Computed values

gaseous SeH(hmds), name: (bis(trimethylsilyl)amido)hydridoselenium; B2GP-PLYP-D3(BJ)//ωB97X-D3(BJ) (remark: not checked against measurements); vertical ionisation energy (VIE): 8.56 eV; ionization energy (adiabatic): 7.30 eV; adiabatic EA: 0.81 eV; first VDE of the corresponding monoanion: 2.89 eV